Computed values

- monoclinic S$_{6}$YZr$_{3}$ (space group C2/m, No. 12): r2SCAN+rVV10 density 4.24 g/cm3, E$_{compound}$ − E$_{competing}$ phases 19 meV per atom, energy of cohesion 6.08 eV atom⁻¹, density of states at the Fermi level 0.46 per eV per atom
- hexagonal CuLi$_{2}$Sb (space group P6$_{3}$/mmc, No. 194), (0001) face: DFT (r2SCAN) work function 2.07 eV